DFT results

We ran r2SCAN with HSE06 band edges on the Tb/AlGaSb2(001) interface (remark: this method failed a lab check: a barrier's change between two contacts on one III–V crystal; this method failed a lab check: a barrier's change between two nitrides or other such compounds on Si or Ge; 4f levels left out) and found that its electron barrier is -0.11 eV and its hole barrier is 0.95 eV.
When the VRh3(110)/zinc-blende BN(110) interface is calculated with r2SCAN+rVV10, the shortest distance across is 2.09 Å and the interface dipole is -1.34 eV.
When the interface between a-Si0.9P0.1O2.05 and GaN is calculated with r2SCAN with hybrid band edges (remark: a learned potential made the glass; this method failed a lab check: barrier for electrons), the electron barrier is 4.011 eV.
When the Na2S(111)/AlF3(0001) interface is calculated with r2SCAN+rVV10 with HSE06 band edges, the valence offset (film less substrate) is 5.88 eV and the conduction offset (film less substrate) is -1.28 eV.
We ran r2SCAN+rVV10 with HSE06 band edges on Ni3Se2(01-12) on TiS3(001) (remark: this method failed a lab check: a barrier's change between two metals on one substrate) and found that its electron barrier is 0.35 eV and its hole barrier is 0.73 eV.
We ran r2SCAN+rVV10 on the VH2(111)/TiSi(110) interface and found that its work of separation is 2.21 J/m², its shortest distance across is 1.80 Å and its contact potential is 0.43 eV.
We ran r2SCAN+rVV10 on the InSe(0001) [P63/mmc]/rhombohedral MoS2(0001) interface and found that its work of separation is 0.24 J/m², its shortest distance across is 3.38 Å and its interface dipole is 0.03 eV.
We ran r2SCAN with hybrid band edges on amorphous Al0.7Zn0.3O1.35 on 4H-SiC (remark: a learned potential made the glass; this method failed a lab check: barrier for electrons) and found that its electron barrier is 0.044 eV.
We ran r2SCAN on the interface between largely disordered Ru3Ba and a-HfO2 (remark: a learned potential made the glass; this method failed its lab check) and found that its effective work function is 3.619 eV.
When the YScO3(110)/AlGaN2(100) [wurtzite (11-20)] interface is calculated with r2SCAN+rVV10 with HSE06 band edges, the valence offset (film less substrate) is -1.21 eV and the conduction offset (film less substrate) is 0.70 eV.
We ran HSE06+SOC on Zn0.625Mg0.375Se0.3125Te0.6875/CdSe on Zn0.875Cd0.125Te(001) and found that its electron barrier from the first layer into the second is -1.114 eV, its hole barrier from the first layer into the second is 0.450 eV, its calculated first layer's gap is 2.033 eV and its calculated second layer's gap is 1.369 eV.
We ran r2SCAN+rVV10 on the RbCaF3(100)/Bi12GeO20(100) interface and found that its shortest distance across is 2.28 Å.
When P-6m2 NbN(10-11) on P41212 SiO2(100) is calculated with r2SCAN+rVV10 with HSE06 band edges (remark: this method failed a lab check: a barrier's change between two metals on one substrate), the electron barrier is 2.68 eV and the hole barrier is 4.88 eV.
We ran r2SCAN on the interface between a-Hf0.6Zr0.4O2 and SiGe (remark: a learned potential made the glass; this method failed its lab check) and found that its insulator density is 7.466 g/cm³ and its insulator's optical permittivity is 4.256.
When the KAgO(211)/CaGe2O5(10-1) interface is calculated with r2SCAN+rVV10 with HSE06 band edges, the valence offset (film less substrate) is 1.50 eV and the conduction offset (film less substrate) is -0.21 eV.
We ran r2SCAN with HSE06 band edges on the interface between crystalline MoNb and a-ZrO2, interfacial oxygen 7 nm⁻² (remark: a learned potential made the glass; doubtful) and found that its hole barrier is 3.594 eV.
We ran r2SCAN+rVV10 on the Cr5B3(101)/HfSe3(001) interface (remark: this method failed a lab check: work of separation) and found that its work of separation is 2.24 J/m².
When the Na(100)/HfN(100) interface is calculated with r2SCAN+rVV10, the work of separation is 0.68 J/m², the shortest distance across is 2.51 Å and the contact potential is 0.54 eV.
We ran r2SCAN+rVV10 with HSE06 band edges on LaSn3(111) on Te(10-10) (remark: this method failed a lab check: a barrier's change between two metals on one substrate) and found that its electron barrier is 0.27 eV and its hole barrier is 0.14 eV.
We ran r2SCAN on the interface between crystalline VZrN2 and a-HfO2, interfacial oxygen 2 nm⁻² (remark: a learned potential made the glass; this method failed its lab check) and found that its effective work function is 4.070 eV.
When the interface between a-Be0.5Si0.5O1.09N0.27 and single-layer MoS2 is calculated with dielectric-dependent PBE0 (remark: a learned potential made the glass; this method failed its lab check), the calculated insulator gap is 7.397 eV.
We ran a dielectric-dependent hybrid+SOC on the junction between PbSnO3 and LaIn0.25Sc0.75O3 grown on PbSnO3(001) and found that its hole barrier from the first layer into the second is 0.606 eV, its calculated first layer's gap is 3.003 eV and its calculated second layer's gap is 6.370 eV.
We ran r2SCAN+rVV10 with HSE06 band edges on a Cr(110)/corundum-type Al2O3(11−20) stack and found that its electron barrier is 3.36 eV.
When the interface between a-Hf0.7Lu0.3O1.85 and Si is calculated with r2SCAN (remark: a learned potential made the glass; this method failed its lab check), the insulator density is 9.115 g/cm³ and the insulator's optical permittivity is 4.019.